Simulation summary

With r2SCAN ΔSCF, we obtain for the complex formed by a gallium dopant on an aluminum site and interstitial oxygen in α-aluminum oxide (charge 0, atom: O with 1 O at 1.46 Å and 2 Al at 1.84 to 1.91 Å, part of the defect) (remark: such values missed their lab check) a core-level O 1s binding-energy shift (relative to the perfect crystal) of 1.38 eV, an initial-state part of the O 1s shift (relative to the perfect crystal) of 1.56 eV and a final-state (screening) part of the O 1s shift (relative to the perfect crystal) of -0.18 eV.
Calculations on an O atom (in C5MoO5; bonded to C; accepting an H bond from O; one of 4 alike) of the adsorbed product of the step Mo(CO)6 → Mo(CO)5* + CO on α-cristobalite SiO2(101) with 4.9 Q³ silanols/nm² (adsorbed at a surface density of 0.61 × 10¹⁴ per cm²) with PBEsol ΔSCF on r2SCAN+rVV10 geometries (remark: not checked against measurements; the product may have lower forms) yield a core-level O 1s binding-energy shift (relative to O bonded to C in gaseous hexacarbonylmolybdenum) of -1.05 eV.
Calculations on the complex formed by a chlorine dopant on an oxygen site and interstitial oxygen in m-zirconium dioxide (charge +1, on the O site with 3 Zr at 2.05 to 2.16 Å, atom: O with 1 O at 1.49 Å and 2 Zr at 2.14 to 2.26 Å, part of the defect) with PBEsol ΔSCF on r2SCAN geometries (remark: such values missed their lab check) yield a core-level O 1s binding-energy shift (relative to the mean over O's sites in the perfect crystal) of 2.01 eV.
Calculations on an O atom (bonded to 2 Hf at 2.10 to 2.20 Å and 2 Ti at 2.23 to 2.41 Å; 2.3 Å from the defect's centre; 1.5 Å into the orthorhombic Hf0.5Zr0.5O2 from the electrode's outer plane that the polarization points towards) at a Ti vacancy (in the electrode's outer plane that the polarization points towards) in a stack of TiN(111)–orthorhombic Hf0.5Zr0.5O2–TiN(111) sandwich structure with its oxygen content raised by 5.6 atoms/nm² with PBEsol ΔSCF on r2SCAN geometries (remark: atoms' shifts narrowly missed their lab check; one small model of the interface; the oxide has a head-to-head domain wall; the shift's zero is unsure by a few tenths of an eV) yield a core-level O 1s binding-energy shift (relative to the mean line 3 to 5.5 Å from the metal in the orthorhombic Hf0.5Zr0.5O2 without the defect) of -0.46 eV, an initial-state part of the O 1s shift (relative to the mean line 3 to 5.5 Å from the metal in the orthorhombic Hf0.5Zr0.5O2 without the defect) of -0.03 eV and a final-state (screening) part of the O 1s shift (relative to the mean line 3 to 5.5 Å from the metal in the orthorhombic Hf0.5Zr0.5O2 without the defect) of -0.43 eV.
Calculations on an O atom (neighbours Ga at 1.86 Å (which has 5 O), Zn at 1.88 Å (4 O), In at 2.20 Å (5 O); 3.08 Å from the defect) at an O vacancy (charge 0; the missing O was bonded to 3 In; nearest metals In at 1.8 Å, In at 2.0 Å, In at 2.6 Å, Ga at 3.4 Å and Ga at 4.0 Å) in amorphous multicomponent oxide with In, Ga and Zn cations in a mole ratio of 1:2:1 with HSE06 ΔSCF on r2SCAN geometries (remark: not checked against measurements; a learned potential made the glass; includes a lasting rearrangement of the glass) yield a core-level O 1s binding-energy shift (relative to its element's mean in the defect-free film) of -1.20 eV.
Calculations on an O atom (bonded to 2 Si at 1.57 to 1.80 Å with an angle of 144°; 3.6 Å from the defect's centre; 3.1 Å into the amorphous SiO2 from the interface) at an O dangling bond (backed by one Si) (charge -1; 4.0 Å into the amorphous SiO2 from the interface) in a stack of SiO2 layer on the (001) surface of silicon with r2SCAN ΔSCF on HSE06 geometries (remark: atoms' shifts narrowly missed their lab check; one small model of the interface) yield a core-level O 1s binding-energy shift (relative to the same atom without the defect) of -2.46 eV.
Calculations on a vacancy of O next to a vacancy of Zn in InGaZnO4 [P2/m] (Ga and Zn ordered in rows, charge 0, on the O site with 2 Ga at 1.88 to 2.15 Å and 2 Zn at 1.97 Å, atom: O with 2 Ga at 1.83 Å and 1 Zn at 2.14 Å, 2.1 Å from the defect) with r2SCAN ΔSCF (remark: such values missed their lab check) yield a core-level O 1s binding-energy shift (relative to the same site in the perfect crystal) of -0.90 eV, a core-level O 1s binding-energy shift (relative to the mean over O's sites in the perfect crystal) of -0.63 eV, an initial-state part of the O 1s shift (relative to the same site in the perfect crystal) of -0.97 eV and a final-state (screening) part of the O 1s shift (relative to the same site in the perfect crystal) of 0.07 eV.
Calculations on an O atom (bonded to 2 Zr at 2.05 to 2.37 Å and 2 Hf at 2.17 to 2.30 Å; 5.6 Å into the amorphous Hf0.5Zr0.5O2 from the interface) in a stack of amorphous Hf0.5Zr0.5O2/amorphous SiO2 heterostructure with HSE06 ΔSCF (remark: atoms' shifts narrowly missed their lab check; one small model of the interface) yield a core-level O 1s binding-energy shift (relative to the mean line inside the amorphous Hf0.5Zr0.5O2) of -0.04 eV.
Calculations on an O atom (bonded to H and O) of intact adsorbed H2O2 on adsorbate-free Cu(111) (adsorbed at a surface density of 1.14 × 10¹⁴ per cm²) with PBEsol ΔSCF on r2SCAN+rVV10 geometries (remark: not checked against measurements; at best metastable, as a reacted form is lower) yield a core-level O 1s binding-energy shift (relative to O bonded to H and O in gaseous H2O2, after adding the adsorbate-free surface's work function) of -4.08 eV.
With PBEsol ΔSCF on HSE06 geometries, we obtain for an O atom (bonded to 3 Hf at 2.05 to 2.14 Å; 3.8 Å from the defect's centre; 4.1 Å into the amorphous HfO2 from the interface) at interstitial H (charge -1; 4.2 Å into the amorphous HfO2 from the interface) in a stack of amorphous HfO2/amorphous Al2O3 heterostructure (remark: atoms' shifts narrowly missed their lab check; one small model of the interface; includes a wider rearrangement of the stack) a core-level O 1s binding-energy shift (relative to the mean line inside the amorphous HfO2 without the defect) of -0.41 eV, an initial-state part of the O 1s shift (relative to the mean line inside the amorphous HfO2 without the defect) of -0.43 eV and a final-state (screening) part of the O 1s shift (relative to the mean line inside the amorphous HfO2 without the defect) of 0.02 eV.
With LAK ΔSCF on r2SCAN geometries, we obtain for an O atom (neighbours Zn at 2.00 Å (which has 4 O), In at 2.10 Å (5 O), In at 2.16 Å (6 O), In at 2.53 Å (6 O)) in amorphous multicomponent oxide with In, Ga and Zn cations in a mole ratio of 3:1:1 (melt-quench model no. 4, without defects) (remark: not checked against measurements; a learned potential made the glass) a core-level O 1s binding-energy shift (relative to its element's mean in the defect-free film) of -0.22 eV.
Calculations on an O atom (neighbours Ga at 1.89 Å (which has 4 O), Zn at 2.17 Å (4 O), In at 2.18 Å (5 O), In at 2.32 Å (5 O); 2.42 Å from the defect) at an O vacancy (charge +2; the missing O was bonded to 2 In, 1 Ga and 1 Zn; nearest metals Zn at 1.9 Å, In at 2.3 Å, In at 2.5 Å, Ga at 2.5 Å and Ga at 3.6 Å) in amorphous multicomponent oxide with In, Ga and Zn cations in a mole ratio of 10:1:1 with r2SCAN ΔSCF (remark: not checked against measurements; a learned potential made the glass; without the cell's charged background, about 0.2 eV higher per unit of positive charge) yield a core-level O 1s binding-energy shift (relative to its element's mean in the defect-free film) of 0.69 eV.
Calculations on an O atom (bonded to 3 Hf at 2.04 to 2.15 Å; 1.3 Å into the amorphous Hf0.5Zr0.5O2 from the SiO2/Hf0.5Zr0.5O2 interface nearest the channel's lower face) in a stack of Hf0.5Zr0.5O2/SiO2/(001) Si heterostructure with r2SCAN ΔSCF on HSE06 geometries (remark: atoms' shifts narrowly missed their lab check; one small model of the interface; includes this model's interface dipole) yield a core-level O 1s binding-energy shift (relative to the mean line inside the amorphous SiO2 on the channel's upper face) of -1.40 eV.
Calculations on an O atom (bonded to H, and to 3 Rh of the surface) of intact adsorbed OH on bare Rh(111) (coverage 1.01 per nm²) with r2SCAN ΔSCF on r2SCAN+rVV10 geometries (remark: not checked against measurements) yield a core-level O 1s binding-energy shift (relative to O bonded to 2 H in gaseous H2O, after adding the adsorbate-free surface's work function) of -3.49 eV, an initial-state part of the O 1s shift (relative to O bonded to 2 H in gaseous H2O, after adding the adsorbate-free surface's work function) of 1.89 eV and a final-state (screening) part of the O 1s shift (relative to O bonded to 2 H in gaseous H2O, after adding the adsorbate-free surface's work function) of -5.38 eV.
With HSE06 ΔSCF on r2SCAN geometries, we obtain for an O atom (neighbours In at 2.00 Å (which has 5 O), In at 2.07 Å (5 O), In at 2.10 Å (6 O)) in amorphous In-Ga-O with In:Ga = 3:1 (melt-quench model no. 2, without defects) (remark: not checked against measurements; a learned potential made the glass) a core-level O 1s binding-energy shift (relative to its element's mean in the defect-free film) of -0.19 eV.
Calculations on an O atom (neighbours Ga at 1.86 Å (which has 4 O), Ga at 1.92 Å (4 O), Ga at 1.95 Å (5 O)) in amorphous In-Ga-O with In:Ga = 2:1 (melt-quench model no. 1, without defects) with LAK ΔSCF on r2SCAN geometries (remark: not checked against measurements; a learned potential made the glass) yield a core-level O 1s binding-energy shift (relative to its element's mean in the defect-free film) of 0.91 eV.
Calculations on an O atom (bonded to 2 Si at 1.60 to 1.61 Å with an angle of 146°; 3.8 Å from the defect's centre; 5.6 Å into the amorphous SiO2 from the interface) at interstitial H (charge -1; 4.3 Å into the amorphous SiO2 from the interface) in a stack of SiO2/strained-Si0.75Ge0.25(001) (in-plane lattice constant of Si) with r2SCAN ΔSCF on HSE06 geometries (remark: atoms' shifts narrowly missed their lab check; one small model of the interface; the alloy is an ordered stand-in) yield a core-level O 1s binding-energy shift (relative to the mean line inside the amorphous SiO2 without the defect) of -0.53 eV.
Calculations on the complex formed by an indium dopant on a tin site and an oxygen vacancy in rutile stannic oxide [P42/mnm, tetragonal] (charge +1, atom: O with 2 Sn at 1.99 to 2.12 Å and 1 In at 2.09 Å, 2.1 Å from the defect) with PBEsol ΔSCF on r2SCAN geometries (remark: such values missed their lab check) yield a core-level O 1s binding-energy shift (relative to the perfect crystal) of 0.50 eV.
Calculations on an O atom (neighbours Zn at 1.91 Å (which has 4 O), Zn at 1.93 Å (4 O), Zn at 2.01 Å (4 O), Ga at 2.23 Å (5 O)) in amorphous multicomponent oxide with In, Ga and Zn cations in a mole ratio of 1:3:2 (melt-quench model no. 5, without defects) with HSE06 ΔSCF on r2SCAN geometries (remark: not checked against measurements; a learned potential made the glass) yield a core-level O 1s binding-energy shift (relative to its element's mean in the defect-free film) of -0.54 eV.
With HSE06 ΔSCF on r2SCAN+rVV10 geometries, we obtain for an O atom (in C8H13HfO; bonded to C and Hf, and to Hf of the surface) of the adsorbed product of the step O-H* + Hf(MeCp)2Me(OMe) → O-Hf(MeCp)Me(OMe)* + MeCpH on hydroxylated monoclinic HfO2(-111), with 2.3 terminal OH and 2.3 bridging OH per nm² (coverage 0.76 per nm²) (remark: not checked against measurements; the product may have lower forms) a core-level O 1s binding-energy shift (relative to O bonded to C and Hf in gaseous Hf(MeCp)2Me(OMe)) of 0.59 eV.
Calculations on an O atom (bonded to C and Si, and to Ru of the surface) of intact adsorbed SiMe3(OEt) on adsorbate-free Ru(0001) (adsorbed at a surface density of 0.99 × 10¹⁴ per cm²) with RPBE ΔSCF on r2SCAN+rVV10 geometries (remark: not checked against measurements; at best metastable, as a reacted form is lower) yield a core-level O 1s binding-energy shift (relative to O bonded to C and Si in gaseous SiMe3(OEt), after adding the adsorbate-free surface's work function) of -0.04 eV.
With r2SCAN ΔSCF, we obtain for an O atom (neighbours Zn at 1.96 Å (which has 4 O), In at 2.17 Å (4 O), In at 2.18 Å (6 O), In at 2.22 Å (5 O); 2.86 Å from the defect) at an O vacancy holding one H (charge +1; as H on metal; the missing O was bonded to 2 In and 2 Zn; nearest metals Zn at 1.9 Å, In at 2.1 Å, In at 2.5 Å, Zn at 3.0 Å and Ga at 3.4 Å) in amorphous multicomponent oxide with In, Ga and Zn cations in a mole ratio of 1:1:2 (remark: not checked against measurements; a learned potential made the glass; without the cell's charged background, about 0.2 eV higher per unit of positive charge) a core-level O 1s binding-energy shift (relative to its element's mean in the defect-free film) of 0.40 eV.
Calculations on an O atom (bonded to 3 Hf at 2.02 to 2.09 Å; 2.9 Å from the defect's centre; 3.2 Å into the monoclinic HfO2 from the interface) at an O vacancy with added 2 H (charge -2; 1.2 Å into the monoclinic HfO2 from the interface) in a stack of monoclinic HfO2(001)/amorphous SiO2 stack with PBEsol ΔSCF on HSE06 geometries (remark: atoms' shifts narrowly missed their lab check; one small model of the interface) yield a core-level O 1s binding-energy shift (relative to the same atom without the defect) of -0.48 eV, an initial-state part of the O 1s shift (relative to the same atom without the defect) of -0.40 eV and a final-state (screening) part of the O 1s shift (relative to the same atom without the defect) of -0.08 eV.
Calculations on an O atom (bonded to C; one of 3 alike) of intact adsorbed Mo(CO)6 on bare Mo(110) (coverage 0.89 per nm²) with RPBE ΔSCF on r2SCAN+rVV10 geometries (remark: not checked against measurements; partly dissociated, with a bond stretched by over 18%; a charge-transfer final state, so the main line may lie higher) yield a core-level O 1s binding-energy shift (relative to O bonded to C in gaseous hexacarbonylmolybdenum, after adding the adsorbate-free surface's work function) of -2.55 eV.